compound	space group	case	functional	result
MoTiNb2C4	I-4m2, no. 119	Ag_Mo defect, on 1 of 4 sublattice sites	DFT (r2SCAN)	unit cell dimension a 4.436 angstrom; length of lattice vector c 8.862 angstrom; average of the 6 shortest interatomic distances from the doping site 2.319 angstrom; relative change in volume per atom 1.519 %
Al3Ni4Hf	R-3m, no. 166	Zn_Al defect (8-fold site), on 1 of 12 sublattice sites	DFT (r2SCAN)	unit cell dimension a 4.157 angstrom; length of lattice vector c 20.57 angstrom; average of the 8 shortest interatomic distances from the doping site 2.547 angstrom; relative change in volume per atom -0.039 %